DFT results

formula & space group & case & lab value & method & remark & result \\
\hline
ordered YTa0.5Nb0.5O4 & No. 3 & - & - & SevenNet-0+D3(BJ) (machine-learned potential) & - & Hill-averaged shear modulus GH 63.20 GPa; Young's modulus (Voigt–Reuss–Hill average) 165.3 GPa; highest Gamma-point phonon wavenumber of the calculated cell 782.3 cm⁻¹; YNbO4–YTaO4 mixing energy (P2/c endmembers as reference) 0.738 meV/atom; Poisson's ratio (Voigt–Reuss–Hill average) 0.307; polycrystalline longitudinal sound velocity 5.929 km/s \\
beta-LiPb & - & (110)-oriented surface, 14.9 Å thick & - & r²SCAN+D3(BJ) & - & near-Fermi-level density of states (DOS, window half-width ≈ 0.2 eV) 0.395 states/eV per atom \\
HfPt2SSe5 & No. 8 & - & - & PET-OMat-S+D3(BJ) (machine-learned potential) & - & cell volume per atom 21.4 A^3/atom \\
Co2GeSi & P21 & (001) surface, 17.9 Å film & - & LAK & doubtful: it includes the strain energy of another functional's geometry & surface energy 1.74 J m-2 \\
stishovite (SiO2) & - & (100)-oriented surface, 10.5 Å thick & SiO2 (phase not stated): mean surface energy = 0.307 J/m² (silica) & vdW-DF-cx & doubtful: it includes the strain energy of another functional's geometry & surface energy 1.57 J m-2 \\
HfOs2 & P63/mmc & (10-10) surface, 4.5 Å film & - & GGA-PBE & - & average nearest-neighbor distance ⟨dNN⟩ 2.636 Å; vertical distance between the film's topmost and bottommost nuclei 3.088 Å; shortest nearest-neighbor distance 2.432 Å \\
LaMnSi & No. 129 & (100)-oriented surface, 8.0 Å thick & - & GGA-PBEsol & - & average nearest-neighbor distance ⟨dNN⟩ 2.481 Å; vertical distance between the film's topmost and bottommost nuclei 6.052 Å; shortest nearest-neighbor distance 2.302 Å \\
anatase-type ZrO2 & - & (110)-oriented surface, 7.1 Å thick & ZrO2 (monoclinic, P21/c): mean surface energy = 3.4 J/m² (surface enthalpy, anhydrous surface, averaged over facets, calorimetry on nanoparticles) & revPBE & doubtful: it includes the strain energy of another functional's geometry & surface energy 1.51 J m-2 \\
Zr3Si3N8 & No. 146 & neutral vacant nitrogen site (Va_N) (next to 2 Si), vs. pure elements, 28 atoms/cell & - & DFT-LDA & doubtful: it includes the strain energy of another functional's geometry & defect formation energy 4.57 eV \\
WHfSTe3 & - & substitutional tantalum impurity at the hafnium site (Ta_Hf) in a sheet, x_Ta = 25% & - & GGA-PBE & - & near-Fermi-level density of states (DOS, window half-width ≈ 0.4 eV) 0.508 states/eV per atom \\
beta-TaNO & - & (001)-oriented surface, 10.1 Å thick & - & DFT-LDA & - & electron affinity 5.47 eV \\
MgCu4Sn & F-43m & neutral Sn vacancy, 24-atom cell, from the pure elements & - & PET-MAD-S 1.6 (machine-learned potential) & - & defect formation energy 1.70 eV \\
CdI2-type MgBr2 & - & substitutional indium impurity at the magnesium site (In_Mg), biaxial ε∥ = -0.5% on (0001), 11.1% In & - & PBE+D3(BJ) & - & lattice parameter along the a axis 3.795 Å; unit-cell parameter c 6.343 Å; average bond length at the dopant site (6 nearest neighbors) 2.851 Å; change in average atomic volume 0.836 % \\
ScCl3 & No. 148 & atomically thin sheet, 2 ML & - & PBE+D3(BJ) & - & electron affinity 4.32 eV \\
ordered Ge0.625Si0.375 & No. 156 & substitutional aluminum impurity at the germanium site (Al_Ge) (site 3 of 5), x_Al = 20% & - & RPBE & - & calculated electronic gap between occupied and empty levels 0.000 eV \\
Fe2PCl & No. 99 & atomically thin sheet, 4 ML & - & DFT-LDA & doubtful & work function 3.86 eV \\
tetragonal Pt2Si & - & substitutional copper impurity at the platinum site (Cu_Pt), site fraction 1/16 & - & MACE-MPA-0 (machine-learned potential) & doubtful: it relaxed to a cell whose proportions differ from the given one's by over 8% & substitutional energy 1.08 eV \\
In & No. 194 & (0001)-oriented surface, 13.6 Å thick & - & DFT-LDA & doubtful & near-Fermi-level density of states (DOS, window half-width ≈ 0.2 eV) 0.525 states/eV per atom \\
Cd3F2BrCl3 & Fmm2 & - & - & GGA-PBEsol & - & formation energy from the elements -1.32 eV per atom \\
layered LiCoO2 & - & (11-20)-oriented surface, 7.0 Å thick & - & LAK & doubtful: it includes the strain energy of another functional's geometry & surface energy 2.68 J m-2 \\
CrAu3 & Pm-3m & - & - & SevenNet-0 (machine-learned potential) & - & cell volume per atom 17.4 A^3/atom \\
LaLuO3 & No. 11 & - & - & MACE-MPA-0 (machine-learned potential) & - & lowest q = 0 optical phonon frequency ν_opt (minus sign if imaginary) 72.74 cm⁻¹ \\
CaCu5-type LaNi5 & No. 191 & - & - & GGA-PBEsol & - & magnetic moment 0.22 μB per atom \\
Ga2Al2SiO8 & No. 12 & - & - & SevenNet-0 (machine-learned potential) & - & cell volume per atom 10.2 A^3/atom \\